crystal; system; functional; remark; result
bare germanium (001) wafer surface, 2×1 reconstructed; "reaction GeCl2(g) → GeCl2* (addition to dangling bonds; the Ge atom bridges the two sites) at neighbouring atoms of two dimers in one row (bare Ge and bare Ge), 2.56 nm² surface cell"; r²SCAN+rVV10; one of the step's bonds has already formed; zero-point correction to the adsorption energy before reaction 0.02 eV
α-cristobalite SiO2(101) with 4.9 single Si-OH groups per nm²; "etch step (*NH)3SiF + H(g) → (*NH)2SiHF + *NH• (H• breaking the Si-N back bond, from the Si side; NH in place of three of the site's O neighbours), 1.63 nm² surface cell"; r²SCAN+rVV10; -; zero-point correction to the adsorption energy before reaction 0.03 eV
clean monoclinic HfO2(-111); reaction Hf(NEtMe)4 → Hf(NEtMe)3* + NEtMe* (dissociative adsorption), 1.31 nm² surface cell; r²SCAN+rVV10; a more strongly bound state lies off this path; zero-point correction to the adsorption energy before reaction 0.02 eV
dimer-reconstructed Si(100)-(2×1) surface with each dimer atom capped by one H; "etch step (*Si)SiI3 + I(g) → *Si• + SiI4(g) (I• breaking the last Si-Si back bond; once the site has reacted with 2 HI), 1.18 nm² surface cell"; r²SCAN+rVV10; "other bonds change too; without the halogen atom's spin-orbit coupling"; "zero-point correction to the adsorption energy before reaction 0.01 eV; zero-point correction to the reaction energy (from the separated reactants to the separated products) 0.00 eV"
hydrogen-passivated Si0.5Ge0.5(100)-2×1 surface with a single H bonded to every dimer atom; etch step (*Ge)(*GeH)(*Si)SiH + HCl(g) → (*Ge)(*GeH)SiHCl + *SiH (HCl breaking the Si-Si back bond), Si site with initial bond lengths Si–H 1.49 Å, Si–Si 2.36 Å, Si–Ge 2.40 and 2.45 Å, cleavage of the 2.36 Å bond, 1.22 nm² surface cell; r²SCAN+rVV10; one random arrangement of the alloy; "zero-point correction to the adsorption energy before reaction 0.03 eV; zero-point correction to the reaction energy (from the separated reactants to the product) 0.07 eV"
4H-SiC(0001) with bilayer-height steps and H termination away from the reaction site; "reaction Si2H6(g) → SiH3* + SiH3* (dissociative adsorption; SiH3 goes to the C atom and SiH3 to the Si atom) at an atom of a step's edge and a top atom bonded to it (bare C and bare Si), 2.62 nm² surface cell"; r²SCAN+rVV10; -; "zero-point correction to the adsorption energy before reaction 0.05 eV; zero-point correction to the reaction energy (from the separated reactants to the product) 0.12 eV"
a-InGaZnO4 surface, OH coverage 6.9 nm⁻²; etch step *In + *OH + HF(g) → *In-F + H2O(g) (HF turning OH into H2O, with its F going to In), 1.16 nm² surface cell; r²SCAN+rVV10; "one patch of a glass that a learned potential made; the surface is metastable, as it has a lower form"; "zero-point correction to the adsorption energy before reaction 0.05 eV; zero-point correction to the reaction energy (from the separated reactants to the separated products) 0.00 eV"
fluorinated α-Al2O3(1-102), with 8.2 terminal F and 8.2 bridging F per nm²; etch step *AlF3 + HCl(g) → *AlF3-Cl + H (on 1 O) (HCl splitting its H-Cl bond), 1.22 nm² surface cell; r²SCAN+rVV10; the surface is metastable, as it has a lower form; zero-point correction to the adsorption energy before reaction 0.05 eV